Computed values

Q: What does PBEsol give for Gd2SiWO8 in I-4 (8 GPa)?
A: The cell volume per atom is 11.3 Å³ per atom.

Task: estimate the PBEsol result for an atomically thin sheet of cadmium(II) sulfide.
Answer: average two-dimensional elastic modulus E2D 69.03 N/m

Q: What does PBE give for MgZn3Cd2O6 in Cm (ε_biax = -1% in the (100) plane)?
A: The distance from Cd to its farthest first-shell neighbor is 2.232 Å and the out-of-plane strain ε⊥ for the (100) orientation is 1.166 %.

Q: What does PBE give for HgPSe2 in R-3m?
A: The cell volume per atom is 22.4 Å³ per atom.

Q: What does PBE+U give for Be2DyGd in Pbcm?
A: The cell volume per atom is 19.4 Å³ per atom.

Q: What does LDA give for Pt3PdSi4 in Pm?
A: The cell volume per atom is 14.7 Å³ per atom.

Task: estimate the PBEsol result for C15 HfW2 in Fd-3m.
Answer: E_f -0.16 eV/atom

Task: estimate the PET-OMat-S (machine-learned potential) result for Cd3MgZnSeTe4 in C222.
Answer: E_f -0.57 eV/atom

Task: estimate the PET-MAD-S 1.6+D3(BJ) (machine-learned potential) result for YSc2Ga2N5 in Imm2 (remark: without LO-TO splitting).
Answer: highest phonon wavenumber at q = 0 (without LO–TO splitting) 698 1/cm

Task: estimate the LDA result for ordered Mg0.5Zn0.5O in P3m1.
Answer: cell volume per atom 11.4 Å³ per atom

Task: estimate the PBEsol result for Ni3Ru2Al3 in Pmm2.
Answer: density of states within about 0.2 eV of the Fermi energy 0.918 states/eV per atom

Task: estimate the PBE+D3(BJ) result for ordered Mo0.5W0.5Te2 in P-6m2 (3 GPa).
Answer: calculated minimum vertical band gap 0.792 eV